At the r2SCAN+rVV10 level, the band of the antisymmetric N-C stretch of CH3 bonded to N (mixed with the rock of CH3 bonded to N; the lower in wavenumber of 2 such; one mode per cell) at the reacting site after the step O-Mo(NMe2)3* → O-MoH(NMe2)2* + MeN=CH2 (earlier: Mo(NMe2)4 binds at O-H and loses NMe2 as HNMe2) on SiO₂(101) (α-cristobalite, 4.9 single silanols/nm²) (1.6 nm² cell) (remark: such values missed their lab check in r2SCAN+rVV10; the product may have lower forms) shows a harmonic frequency ω of 1021 1/cm and a harmonic wavenumber after deuteration (H → D) of 807 1/cm.